| compound | symmetry | system | functional | remark | result |
|---|---|---|---|---|---|
| MnAsO<sub>4</sub>F | Pnma | - | PBE+U | - | largest atomic spin magnetic moment 3.210 μB |
| CoBr<sub>2</sub> | - | ultrathin sheet, isotropic in-plane strain of +3% | MS2 | - | largest atomic spin magnetic moment 2.518 μB; strain-induced change in total energy 11.11 meV/atom; mean in-plane 2D stress (positive = tensile) 1.471 N/m |
| H<sub>2</sub>PbCr<sub>2</sub>As<sub>2</sub>O<sub>10</sub> | C2/m | - | DFT-LDA | - | largest atomic spin magnetic moment 2.745 μB |
| Cu<sub>8</sub>CrO<sub>6</sub> | P6<sub>3</sub>cm | - | PBE+U | - | largest atomic spin magnetic moment 3.430 μB |
| Li<sub>3</sub>V<sub>3</sub>NiO<sub>8</sub> | C2 | - | PBE+U | - | largest atomic spin magnetic moment 1.820 μB |
| W3VS8 | P-6m2 | -2.25% biaxial strain in the (0001) plane, other dimensions held | DFT-LDA | doubtful: the run may have ended in a false, metastable or unconverged electronic or spin state | largest atomic spin magnetic moment 0.025 μB |
| Lu<sub>3</sub>Mn<sub>2</sub>Si<sub>3</sub> | Cmcm | - | GGA-PBE | - | largest atomic spin magnetic moment 2.480 μB |
| ZrNiGe | Pnma | - | GGA-PBE | - | largest atomic spin magnetic moment 0.000 μB |
| V<sub>10</sub>NiSnSb<sub>4</sub> | I422 | - | GGA-PBE | - | largest atomic spin magnetic moment 0.000 μB |
| Sc<sub>2</sub>TiBiO<sub>6</sub> | R3 | - | GGA-PBE | - | largest atomic spin magnetic moment 0.333 μB |
| Pb2TiRuO6 | P4/mmm | - | GGA-PBE | doubtful | largest atomic spin magnetic moment 0.528 μB |
| BaSrLaRuO<sub>6</sub> | R3 | ε<sub>biax</sub> = -1.5% in the (0001) plane | GGA-PBE | - | largest atomic spin magnetic moment 1.544 μB; strain-induced change in total energy 4.628 meV/atom; average in-plane stress (σ<sub>xx</sub> + σ<sub>yy</sub>)/2 (tensile > 0) -3.050 GPa |